crystal  case  functional  remark  closest I···Cu contact, I of the molecule to Cu of the surface [Å]  nearest-neighbour distance from the molecule's Hf to inhibitor N [Å]  closest Hf···Cu contact, Hf of the molecule to Cu of the surface [Å]  elevation of the precursor's Hf above the highest non-hydrogen atom of the undisturbed layer [Å]  sum of the Bader net atomic charges over the adsorbed molecule [e]
clean Cu(111) surface  HfI4 adsorbed on a full inhibitor layer of pyridine (bound by pyridine → C5H4N* + ½ H2; 4.7 per nm²), less one molecule per cell,, lateral cell area: 1.48 nm²  r2SCAN+rVV10  the inhibitors move aside, over an unknown barrier  2.59  2.25  2.57  -1.9  0.06